GaMoO2 [P21/m] by DFT (r2SCAN) → ρ 6.97 g cm⁻³, signed distance to the hull of all other phases (positive above) 102 meV per atom, atomization energy per atom 5.15 eV/atom, total density of states (TDOS) at EF 0.14 per eV per atom
HfTiMnNiSi₂ [P2₁/m, #11], (100) surface plane by r²SCAN+rVV10 → electron work function 3.26 eV
NbIn3Sn [R-3m] by r²SCAN+rVV10 → ρ 6.89 g cm⁻³, signed distance to the hull of all other phases (positive above) 5 meV per atom, atomization energy per atom 3.74 eV/atom, total density of states (TDOS) at EF 0.13 per eV per atom
Co2Ga3 [P-3m1], (0001) surface by DFT (r2SCAN) → electron work function 4.73 eV
intermetallic Hf₂TiNbGa₂ [P-3m1, #164] by DFT (r2SCAN) → bulk modulus B 134 GPa
ZrAsF [C2] by r²SCAN+rVV10 → ρ 5.87 g cm⁻³, signed distance to the hull of all other phases (positive above) 189 meV per atom, atomization energy per atom 5.52 eV/atom, total density of states (TDOS) at EF 0.31 per eV per atom
intermetallic SrMg₃In [I4/mmm, #139] by DFT (r2SCAN) → cell volume per atom 27.6 Å^3/atom
strontium bismuth iron oxide (Sr₂BiFeO₆) [P2₁/c, #14] by r²SCAN+U → energy gain of the FM state over the most stable alternative spin configuration -80 meV per magnetic atom
Mg6CoFe17O31N [P1] by DFT (r2SCAN) → shear modulus G 73 GPa, Young's modulus of elasticity 193 GPa
titanium vanadium oxide (TiV₂O₄) [P-3m1, #164] by DFT (r2SCAN) → total magnetic moment per atom 0.00 μB per atom
niobium manganese phosphide (Nb₃MnP₄) [P-6m2, #187] by r²SCAN+rVV10 → formation enthalpy -0.98 eV/atom
barium chromium titanium oxide (BaCr₂TiO₆) [Cmcm, #63] by r²SCAN+U → maximum atomic magnetic moment μ_max 2.41 Bohr magnetons, saturation magnetisation μ_0M_s 0.00 T, energy gain of the FM state over the most stable alternative spin configuration -20.2 meV per magnetic atom
Fe₆SiB [P2₁/m, #11], (30-1) surface plane by DFT (r2SCAN) → electron work function 4.53 eV
intermetallic Co₄Rh₄IrBe₃ [P4/mmm, #123] by DFT (r2SCAN) → cell volume per atom 11.4 Å^3/atom
strontium gallium oxide (SrGaO) [P6₃/mmc, #194] by DFT (r2SCAN) → ρ 4.89 g cm⁻³, signed distance to the hull of all other phases (positive above) 277 meV per atom, atomization energy per atom 4.22 eV/atom, total density of states (TDOS) at EF 0.17 per eV per atom
tantalum tungsten carbide (Ta₂W₂C₃) [R-3m, #166], (10-17) surface plane by DFT (r2SCAN) → electron work function 3.90 eV